Simulation summary

At the r2SCAN+rVV10 level, Li₂Tl₂GeTe₄ in C222 shows a magnetic moment of 0.00 μB/atom.